{"compound": "orthorhombic ZnGeN2", "space_group": "Pna21", "system": "interstitial Ge", "method": "r²SCAN with HSE06 band edges", "remark": "further charges may be stable", "number of unpaired electrons in the +4 charge state": 0.00, "number of unpaired electrons in the +2 charge state": 0.00, "number of unpaired electrons in the +1 charge state": 1, "number of unpaired electrons in the 0 charge state": 0.00, "number of unpaired electrons in the -1 charge state": 1}
{"compound": "wolframite-type MnMoO4", "space_group": "P2/c", "system": "(110) surface, ending in 2 O over MnMo, from the bulk band edges", "method": "r²SCAN+U", "ionization energy [eV]": 6.92}
{"compound": "V7Al45", "space_group": "#12", "system": "(001) surface, outermost layer Al, subsurface VAl6 and, on the other side, outermost layer 2 Al, subsurface 3 Al", "method": "r²SCAN", "average surface formation energy [J/m2]": 1.46, "mean surface stress (f_xx + f_yy)/2 (tension positive) [N/m]": 1.5}
{"compound": "La3CuSiS7", "space_group": "#173", "system": "magnesium replacing lanthanum", "method": "r²SCAN with HSE06 band edges", "remark": "further charges may be stable", "(0/−1) level relative to the valence band maximum [eV]": 0.61, "(0/−1) level's depth below the conduction band minimum [eV]": 2.06}
{"compound": "TaNS", "space_group": "#166", "system": "(0001) surface, outermost layer S, subsurface Ta, from the bulk band edges", "method": "HSE06", "ionization energy [eV]": 6.94}
{"compound": "TiO2 (titanium(IV) oxide)", "system": "migration of the helium interstitial, anatase, charge state 0", "method": "r²SCAN", "remark": "this method missed its lab check", "activation energy for 3D migration [eV]": 0.20}
{"compound": "kesterite Ag2ZnSnTe4", "system": "antimony replacing tin", "method": "r²SCAN+rVV10 with HSE06 band edges", "zero-phonon line energy E_ZPL for capture of an electron by the defect with charge +1 [eV]": 0.54, "reorganization energy for electron capture by the q = +1 defect [eV]": 0.13, "mean phonon energy ħω for electron capture at q = +1 [meV]": 16, "lower bound on the electron–phonon coupling strength (Huang–Rhys S) for electron capture at defect charge +1": 8.1, "classical barrier for nonradiative electron capture in the +1 charge state [eV]": 0.32, "E_em (radiative e⁻ capture, initial charge +1) [eV]": 0.41}
{"compound": "As2Se2S", "space_group": "#12", "system": "nitrogen replacing sulfur, in the growth limit that most favours this defect", "method": "r²SCAN+rVV10 with HSE06 band edges", "defect formation enthalpy with the Fermi energy at midgap [eV]": 2.19}